Simulation summary

## Br6 Sb1 Tl1 in C2/m
GGA-PBEsol results
lowest zone-center optical phonon frequency (negative if imaginary): 19.93 1/cm